[r²SCAN's bands fitted to HSE06's (with spin-orbit coupling)] CuSbTeSe in #62, temperature: 600, bands: hse06, carriers: electrons, doping: 19: band gap of the bands used, in HSE06 with spin-orbit coupling = 0.77 eV
[r²SCAN's bands fitted to HSE06's (with spin-orbit coupling)] Cu2HgSiTeS3 in #8: band gap of the bands used, in HSE06 with spin-orbit coupling = 1.21 eV
[r²SCAN's bands fitted to HSE06's (with spin-orbit coupling)] Rb2PtSe2 in #71, temperature: 600, bands: hse06, carriers: electrons, doping: 19: band gap of the bands used, in HSE06 with spin-orbit coupling = 2.06 eV
[r²SCAN's bands fitted to HSE06's (with spin-orbit coupling)] ordered ZnSb1.5As0.5 in #14, temperature: 600, bands: hse06, carriers: holes, doping: 19: band gap of the bands used, in HSE06 with spin-orbit coupling = 0.83 eV
[r²SCAN's bands fitted to HSE06's (with spin-orbit coupling)] MgTe in #166, temperature: 900, bands: hse06, carriers: electrons, doping: 19: band gap of the bands used, in HSE06 with spin-orbit coupling = 1.45 eV
[r²SCAN's bands fitted to HSE06's (with spin-orbit coupling)] Rb2TlGaSn4 in #9, temperature: 600, bands: hse06, carriers: holes, doping: 19: band gap of the bands used, in HSE06 with spin-orbit coupling = 0.36 eV
[r²SCAN's bands fitted to HSE06's (with spin-orbit coupling)] ordered K0.5Na0.5GaBiSb3 in #31, temperature: 600, bands: hse06, carriers: electrons, doping: 19: band gap of the bands used, in HSE06 with spin-orbit coupling = 0.42 eV
[r²SCAN's bands fitted to HSE06's (with spin-orbit coupling)] Tl2SiTe3 in P-1, temperature: 600, bands: hse06, carriers: electrons, doping: 19: band gap of the bands used, in HSE06 with spin-orbit coupling = 1.02 eV
[r²SCAN's bands fitted to HSE06's (with spin-orbit coupling)] NaInSb4 in #62, temperature: 600, bands: hse06, carriers: electrons, doping: 19: band gap of the bands used, in HSE06 with spin-orbit coupling = 0.61 eV
[r²SCAN's bands fitted to HSE06's (with spin-orbit coupling)] Pd3TeO6 in #12, temperature: 900, bands: hse06, carriers: electrons, doping: 19: band gap of the bands used, in HSE06 with spin-orbit coupling = 1.71 eV
[r²SCAN's bands fitted to HSE06's (with spin-orbit coupling)] CuZn2Au3Si2Te8 in #3: band gap of the bands used, in HSE06 with spin-orbit coupling = 2.29 eV
[r²SCAN's bands fitted to HSE06's (with spin-orbit coupling)] Ag3Sn2Ge3P6 in #217, temperature: 900, bands: hse06, carriers: electrons, doping: 19: band gap of the bands used, in HSE06 with spin-orbit coupling = 0.49 eV